Computed values

Formula; Symmetry; System; Functional; Remark; Quadrupole coupling constant e²qQ/h for ⁵¹V [MHz]
anatase TiO2; I4_1/amd; substitutional vanadium impurity at the titanium site, charge +2, spin 1/2, about C1 symmetry, nucleus: V with 6 O at 1.69 to 2.09 Å, part of the defect, 2.09 Å from the atom with the most spin; PBEsol on HSE06 geometries; "not checked against measurements; a lower, rearranged state exists"; -3.14